First-principles data

Calculations on the (110) face of Y₂ZnAl (Fm3̄m) (7.5 Å thick layer) with mBEEF yield a work function of 3.80 eV.

With TM, we obtain for the (100) face of TaTi₂Si₃ (P2/m) (8.4 Å thick layer) a work function of 3.67 eV.

Calculations on the (112̄0) face of BaAgSi (P6₃/mmc) (10.9 Å thick layer) with PBEsol yield a work function of 3.22 eV.

Calculations on the (11-20) surface of LaIrZn (P-6m2) (4.3 Å film) with r2SCAN+D3(BJ)-ATM+SOC yield a work function of 2.96 eV.

Calculations on the (110) face of MoRhPt (I4mm) (9.7 Å thick layer) with HSE06 yield a work function of 4.80 eV.

Calculations on the (110) face of LaSc₂Ni (P4/mmm) (4.6 Å thick layer) with PBEsol yield a work function of 3.16 eV.

With r2SCAN, we obtain for the (0001) face of NiSn₃ (P6₃/m) (5.9 Å thick layer) a work function of 4.47 eV.

With LDA, we obtain for the (101̄0) face of Y₃NiGa₃Si₂ (P6̄2m) (5.9 Å thick layer) a work function of 3.57 eV.